DFT results

Compound	Space group	System	Method	Average volume per atom [A^3/atom]
Sr2ZrHfO6	C2/m	-	SOGGA11	14
Cs1 O3 Rb1 Sn2	R-3m	-	DFT (LDA)	23
Ce2 Ir3 Pd1 Si4	P-4m2	at 2.5 GPa	DFT (PBEsol)	17
Be1 Ge1 Na2 O4	I-4	-	hybrid DFT (HSE06)	11